Calculated properties

[r2SCAN+rVV10] clean wurtzite ZnO(10-10), C atom (in C2H3O2; bonded to 2 O and C) of reacted acetic acid (split into C2H3O2 (on Zn) and H (on O)), adsorption density 0.75 nm⁻² (remark: other products may be lower): distance from C to its nearest bonded O neighbour = 1.26 angstrom, length of the longest carbon–oxygen bond = 1.27 angstrom, bonded C–C distance = 1.50 angstrom, height along the surface normal, measured from the adsorbate-free slab's topmost heavy atom = 2.4 angstrom